First-principles data

[MS-PBEl] tetragonal Au5CuBi (space group P4/mmm, #123): D(E) averaged from about 0.4 eV below to about 0.4 eV above E_F = 0.359 states/eV per atom